Calculated properties

According to DD-PBE0 on HSE06 geometries, vanadium substituting for Ti in tetragonal SrTiO3 (charge 0, spin 1/2, about C1 symmetry, nucleus: O with 1 Ti at 1.89 Å, 1 V at 2.02 Å and 2 Sr at 2.69 to 2.70 Å, 2.02 Å from the atom with the most spin) (remark: some of the distortion may be the host's own) has an isotropic ¹⁷O hyperfine coupling a of 1.36 MHz, an axial ¹⁷O hyperfine coupling b (A∥ = a + 2b) of -0.46 MHz, a quadrupole coupling eQVzz/h of ¹⁷O of -1.34 MHz and a net spin on the atom (in its Voronoi cell) of -0.009 electrons.
At the optB88-vdW//rev-vdW-DF2 level, the surface reaction SiH2I2(a) → SiH2I(a) + I(a) on the Si termination of tetragonal MoSi2(112) in the presence of 5.6 preadsorbed I atoms per nm² (1.24 nm² surface supercell) (remark: the same calculation in rev-vdW-DF2 missed its lab check on clean surfaces' barriers; the surface itself rearranges; the barrier may be far too high, as the path may not begin at the reactant's lowest pose; the layer rearranges into a higher form than its reference, and a lower one may exist; the search may have missed a lower arrangement of the layer) shows an activation barrier from the adsorbed reactant of 1.38 eV.
According to HISS, a regular O atom (as a self-trapping site) near the interface of amorphous HfO2 on amorphous In3GaZn2O8 (1.3 Å into the amorphous In3GaZn2O8 from interface 1, at a site bonded to 1 Hf + 2 In, Fermi level at the VBM of amorphous In3GaZn2O8) (remark: one site in one model; not checked against measurements) has a formation energy from the neutral site as built (charge +2) of -1.13 eV, a formation energy from the neutral site as built (charge +1) of -0.23 eV and a formation energy from the neutral site as built (charge 0) of 0.00 eV.
According to r2SCAN+rVV10, monoclinic (P21/c) Hf0.5Zr0.5O2 with Sc on 9.38% of the cation sites and P on 9.38% of the cation sites (stress-free, one quasi-random Hf13Zr13Sc3P3O64 cell) has a mean Born effective charge of Sc of 3.90 e, a mean Born effective charge of Hf of 5.14 e, a mean Born effective charge of Zr of 5.22 e, a mean Born effective charge of P of 4.08 e and a mean Born effective charge of O of -2.48 e.
At the r2SCAN level, C on As's site next to interstitial Li in zinc-blende GaAs [F-43m] (charge 0, C3v symmetry, atom: the defect's C, with 4 Ga and 1 Li as neighbours) shows an on-site force constant (stiffest axis, with all other atoms held) of 12.3 eV/Å², an on-site force constant (middle axis, with all other atoms held) of 11.3 eV/Å² and an on-site force constant (softest axis, with all other atoms held) of 11.3 eV/Å².
At the DD-PBE0 + transition-state theory with r2SCAN prefactors level, missing oxygen atom in amorphous In-Ga-Zn oxide with In, Ga and Zn in the atomic ratio 3:2:1 (model 6 (174 atoms/cell)) (remark: a learned potential made the glass; not checked against measurements; corrected for the glass's own relaxation) shows a log10 of the defect's diffusivity in cm²/s (charge +2, at 100 °C) of -23.4, a log10 of the defect's diffusivity in cm²/s (charge +2, at 200 °C) of -18.3, a log10 of the defect's diffusivity in cm²/s (charge +2, at 300 °C) of -14.9 and a log10 of the defect's diffusivity in cm²/s (charge +2, at 400 °C) of -12.5.
At the HISS level, a Ge–Mg defect pair (Ge_Si–Mg_Si) in 4H-SiC (on a hexagonal Si lattice site and a quasi-cubic Si lattice site, respectively, total spin moment 2 μB in the 0 charge state and 1 μB in the -1 charge state) (remark: the pair isn't bound at some charges; this method missed its lab check) shows a transition level above valence band (0/-1) of 0.90 eV and a transition level below conduction band (0/-1) of 2.78 eV.
According to HSE06, As on O's site in wurtzite ZnO [P63mc] (net spin 1 μB at charge +4 and 0 μB at charge +3) (remark: it has rearranged away from the named sites; one charge is never the lowest (negative U); the same atoms are lower as another defect; an unsure charge correction) has a mass-weighted displacement ΔQ between the charge states (+4/+3) of 3.55 amu^½ Å and a largest displacement of an atom between the charge states (+4/+3) of 0.23 Å.
According to r2SCAN, GaAlAs2 in the P-4m2 structure with 3.12% substitution of Al by C (3.4×10²⁰ cm⁻³) (ordered alloy phase, periodic dopants in the neutral charge state, undoped r2SCAN lattice vectors, spin-orbit effects omitted) (remark: not checked against measurements) has a shift of the valence band edge on doping (aligned at the host's cores) of 0.003 eV, a spectral weight kept by the valence band edge of 99 %, a share of the valence band edge on C of 0.3 %, a shift of the conduction band edge on doping (aligned at the host's cores) of -0.039 eV, a spectral weight kept by the conduction band edge of 94 % and a share of the conduction band edge on C of 1.2 %.
According to LAK on r2SCAN geometries, an In atom (bonded to 6 O; to 7 O without the defect; 3.72 Å from the defect) at interstitial H (charge +1; as a hydroxyl; nearest metals Zn at 2.5 Å, Zn at 2.6 Å, In at 2.8 Å, In at 2.8 Å and In at 3.2 Å) in In-Ga-Zn oxide (amorphous, 2:1:2 metal atomic ratio) (remark: such values missed their lab check, which had only other elements; a learned potential made the glass; includes a lasting rearrangement of the glass; the sign means little, as η is near 1) has a quadrupole coupling C_Q of ¹¹⁵In of 223 MHz.
According to r2SCAN, Ge on In's site next to Si on In's site in bixbyite In2O3 [Ia-3] (charge +2, C1 symmetry, local vibrational mode: the 2nd highest of 5 found about its light atoms, mainly a stretch of O-Si) (remark: its lab check passed, but had no case like this) has a harmonic wavenumber of 775 cm-1, a harmonic wavenumber (³⁰Si in place of ²⁸Si at the defect's Si) of 767 cm-1 and a harmonic wavenumber (¹⁸O in place of ¹⁶O at an O 1.69 Å from the defect's Si) of 752 cm-1.
At the DD-r2SCAN level, a Ge–N defect pair (Ge_Si–N_O) in α-quartz SiO2 (lowest-energy structure taken separately for each charge) (remark: the supercell may bias an open shell's anisotropy; not checked against measurements) shows a slope of the formation energy with tensile biaxial strain in the (001) plane (charge +1, Fermi level at the valence band top) of -7 meV/%, a slope of the formation energy with tensile strain under uniaxial stress along [100] (charge +1, Fermi level at the valence band top, minimum over orientations) of -22 meV/% and a slope of the formation energy with tensile strain under uniaxial stress along [100] (charge +1, Fermi level at the valence band top, maximum over orientations) of 8 meV/%.
At the r2SCAN on HSE06 geometries level, Zn substituting for Ti in anatase TiO2 [I41/amd] (charge -1, spin 1/2, about C2v symmetry, nucleus: O with 2 Ti at 2.07 Å and 1 Zn at 2.21 Å, with the most spin) (remark: this charge is never the stable one; in a test radical the isotropic part was over 25% off the all-electron value) shows an isotropic ¹⁷O hyperfine coupling a of -99.8 MHz and an axial ¹⁷O hyperfine coupling b (A∥ = a + 2b) of -125 MHz.
According to binary-encounter-Bethe (BEB) theory on G0W0 levels//ωB97X-D3(BJ), gaseous P(CF3)3 (name: tris(trifluoromethyl)phosphine) (remark: not checked against measurements) has an electron-impact ionization rate coefficient (Maxwellian electrons, kT = 2 eV) of 6.4e-17 m³/s, an electron-impact ionization rate coefficient (Maxwellian electrons, kT = 3 eV) of 8.5e-16 m³/s, an electron-impact ionization rate coefficient (Maxwellian electrons, kT = 5 eV) of 8.9e-15 m³/s and an electron-impact ionization rate coefficient (Maxwellian electrons, kT = 10 eV) of 7e-14 m³/s.
According to harmonic transition-state theory on rev-vdW-DF2, transfer of one Cl atom from adsorbed cyclo[CH(SiCl)CHCHCHCH] to the surface, giving cyclo[CH(Si)CHCHCHCH]*, on the silicon-terminated (110) facet of Mo5Si3 (remark: this method missed its lab check on barriers) has a log10 of the forward rate constant in s⁻¹ (200 °C) of 4.0, a log10 of the forward rate constant in s⁻¹ (300 °C) of 5.5, a log10 of the forward rate constant in s⁻¹ (400 °C) of 6.5 and a log10 of the backward rate constant in s⁻¹ (300 °C, per site at unit coverages) of 3.2.
At the PBEsol on r2SCAN geometries level, Zr diffusion by exchange with a vacancy in W2C [P-31m] (substituting for W, as a complex with a vacant W site) (remark: not checked against measurements; activation energies built on it missed their lab check) shows a migration barrier (within the (001) plane) of 3.22 eV, a upper bound on the migration barrier (in all three dimensions) of 3.32 eV and a top of the highest hop in which the guest moves (above the lowest guest-vacancy pair) of 2.77 eV.
According to HSE06, a C–W defect pair (C_O–W_Hf) in ordered Hf0.5Zr0.5O2 [Pc] (ordered alloy, lowest-energy configuration for each charge state) (remark: not checked against measurements) has a relaxation volume (charge -2, Fermi level at the valence band top) of 7.1 Å³, a relaxation volume (charge -2, Fermi level at the conduction band bottom) of 3.7 Å³, a slope of the formation energy with tensile biaxial strain in the (001) plane (charge -2, Fermi level at the valence band top) of -120 meV/% and a slope of the formation energy with tensile strain under uniaxial stress along [100] (charge -2, Fermi level at the valence band top) of -9 meV/%.
At the PBEsol level, a single sodium atom on the (111) face of platinum (remark: the same calculation in r2SCAN+rVV10 missed its lab check on metal adatoms) shows an adsorption energy from the free atom (negative if bound) of -3.023 eV.
According to r2SCAN ΔSCF, an O atom (neighbours Ga at 1.82 Å (which has 4 O), Ga at 1.88 Å (4 O), In at 2.11 Å (5 O)) in In-Ga-Zn oxide (amorphous, 1:3:2 metal atomic ratio) (pristine structure from quench run 6) (remark: not checked against measurements; a learned potential made the glass) has a core-level O 1s binding-energy shift (relative to its element's mean in the defect-free film) of 0.16 eV.
At the PBE0-D3(BJ)//ωB97X-D3(BJ) level, the prereaction complex for gas-phase formation of WO(OH)2Cl2 and HCl from WO(OH)Cl3 and H2O by protonolysis (S = 0) (remark: not checked against measurements) shows an enthalpy at 298 K relative to the separated reactants of -62.6 kJ/mol.
At the r2SCAN molecular dynamics level, the recoil ejection of Hf from the surface of hydroxylated m-HfO2 (-111) bearing 2.3 on-top OH/nm² and 2.3 bridge-bonded OH/nm² (kick along the outward normal to the Hf atom, which has 6 Hf-O bonds to the surface and lies 2.28 Å below the highest atom, 1.31 nm² cell at 0 K, one trajectory after a recoil of 22.24 eV, the departing fragment being the kicked atoms with any ligands that hung on them, less any that have broken away) (remark: may be off, as the trajectory didn't conserve energy well) shows a rise of the departing fragment (at 109.3 fs) of 3.53 Å, a rise of the departing fragment (at 136.3 fs) of 4.01 Å, a rise of the departing fragment (at 167.8 fs) of 4.52 Å, a rise of the departing fragment (at 200.17 fs) of 5.01 Å, a rise of the departing fragment (at 234.15 fs) of 5.52 Å and a rise of the departing fragment (at 273.15 fs) of 6.00 Å.
According to PW6B95-D3(BJ)//ωB97X-D3(BJ), the gas-phase silylation reaction WOCl4 + Si2Cl6 → WO(SiCl3)Cl3 + SiCl4 (remark: not checked against measurements) has a reaction enthalpy at 298 K of -20.4 kJ/mol.
At the LAK on r2SCAN geometries level, an O atom (bonded to 1 In and 2 Ga; 3.33 Å from the defect) at an O vacancy (charge 0; the missing O was bonded to 1 In and 2 Ga; nearest metals Ga at 1.4 Å, In at 1.7 Å, Ga at 2.6 Å, Ga at 3.5 Å and Ga at 3.5 Å) in non-crystalline In-Ga oxide of metal composition In:Ga = 1:5 (remark: such values missed their lab check; a learned potential made the glass; includes a lasting rearrangement of the glass) shows a quadrupole coupling C_Q of ¹⁷O of 5.55 MHz.
According to DD-r2SCAN, Cu substituting for Y in cubic Y2O3 [Ia-3] (Y sublattice position coordinated by 6 O atoms, mean separation 2.28 Å, total spin magnetization 1 μB (charge state +1), 2 μB (charge state 0), metastable state of the +1 defect) (remark: may be a broken-symmetry spin state; such values missed their lab check) has a vertical emission energy if radiative (electron capture at charge +1) of 4.35 eV and a vertical photoionization energy (electron release from charge 0) of 6.66 eV.